Computed values

EAM (force field) predicts that L10 NiFe (space group P4/mmm) (+0.5% (001) biaxial strain) has an energy relative to the unstrained cell of 0.201 meV/atom and a mean in-plane stress, positive in tension of 0.549 GPa.
GGA-PBEsol gives InGaAsSb (space group Pmm2) (+3% equibiaxial strain in (001), other strain components zero) an energy relative to the unstrained cell of 17.05 meV/atom and a mean in-plane stress, positive in tension of 3.066 GPa.
PET-OMat-S+D3(BJ) (machine-learned potential) gives a two-dimensional structure of CaSnO<sub>2</sub> (in-plane ε<sub>xx</sub> = ε<sub>yy</sub> = +0.8%) an energy relative to the unstrained cell of 0.798 meV/atom and a mean in-plane stress, positive in tension of 0.399 N/m.
MACE-MPA-0 (machine-learned potential) gives Sn<sub>2</sub>Si<sub>3</sub>C<sub>4</sub>Ge (space group R3m) (+1% equibiaxial strain in (0001), other strain components zero) an energy relative to the unstrained cell of 2.601 meV/atom and a mean in-plane stress, positive in tension of 2.761 GPa.
SevenNet-l3i5 (machine-learned potential) predicts that β-Zn2V2O7 (space group C2/m) (+3% biaxial strain in the (010) plane) has an energy relative to the unstrained cell of 8.625 meV/atom and a mean in-plane stress, positive in tension of 3.629 GPa.
GGA-PBEsol predicts that a two-dimensional structure of FePTe<sub>3</sub> (+1% in-plane uniaxial strain perpendicular to the shortest lattice vector) has an energy relative to the unstrained cell of 0.773 meV/atom and a uniaxial stress, positive in tension of 0.677 N/m.
GGA-PBEsol predicts that monoclinic AlNbO<sub>4</sub> (space group C2/m) (ε_[001] = -0.5%, uniaxial) has an energy relative to the unstrained cell of 0.255 meV/atom and a uniaxial stress, positive in tension of -1.281 GPa.
PET-OMat-S (machine-learned potential) gives CdZnO<sub>2</sub> (space group P3m1) (+1.5% (0001) biaxial strain) an energy relative to the unstrained cell of 2.898 meV/atom and a mean in-plane stress, positive in tension of 2.065 GPa.
PET-OMat-S (machine-learned potential) gives Sn<sub>3</sub>Si<sub>3</sub>N<sub>8</sub> (space group Pm) (+1.2% (010) biaxial strain) an energy relative to the unstrained cell of 4.042 meV/atom and a mean in-plane stress, positive in tension of 3.924 GPa.
GGA-PBEsol gives SiO<sub>2</sub> (space group I4/mmm) (ε_[100] = -1%, uniaxial) an energy relative to the unstrained cell of -0.050 meV/atom and a uniaxial stress, positive in tension of 0.056 GPa.
rev-vdW-DF2 predicts that YGe<sub>2</sub>SbTe<sub>5</sub> (space group P3m1) (ε_[0001] = +2.4%, uniaxial) has an energy relative to the unstrained cell of 2.644 meV/atom and a uniaxial stress, positive in tension of 1.159 GPa.
GGA-PBEsol gives InGa<sub>2</sub>AlO<sub>6</sub> (space group Cm) (ε_[010] = +2%, uniaxial) an energy relative to the unstrained cell of 3.312 meV/atom and a uniaxial stress, positive in tension of 4.738 GPa.
LDA predicts that Ga<sub>2</sub>TeSe (space group P-6m2) (+2.4% equibiaxial strain in (0001), other strain components zero) has an energy relative to the unstrained cell of 9.744 meV/atom and a mean in-plane stress, positive in tension of 2.375 GPa.
Stillinger-Weber (force field) predicts that zinc-blende ZnS (space group F-43m) (+0.5% (111) biaxial strain) has an energy relative to the unstrained cell of 0.300 meV/atom and a mean in-plane stress, positive in tension of 0.476 GPa.
GGA-PBE gives a two-dimensional structure of W<sub>3</sub>Se<sub>5</sub>S (in-plane ε<sub>xx</sub> = ε<sub>yy</sub> = +0.5%) an energy relative to the unstrained cell of 0.745 meV/atom and a mean in-plane stress, positive in tension of 0.741 N/m.
non-SCC DFTB (tight binding) predicts that 4H-SiC (space group P63mc) (+2.25% biaxial strain in the (0001) plane) has an energy relative to the unstrained cell of 15.38 meV/atom and a mean in-plane stress, positive in tension of 9.323 GPa.